Calculated properties

Ge-I, Pt substitutional (Pt(Ge)), at the measured lattice, charge +1, spin 1/2, about C3v symmetry, nucleus: Ge with 1 Pt at 2.41 Å and 3 Ge at 2.46 Å, 2.41 Å from the atom with the most spin
functional: PBEsol on HSE06 geometries
remark: sensitive to the k-mesh; rough, as it's sensitive to the k-mesh; the isotropic part lacks core polarization
⁷³Ge Fermi contact hyperfine interaction: -55.3 MHz
anisotropic ⁷³Ge hyperfine coupling constant b (A∥ = a + 2b): -7.41 MHz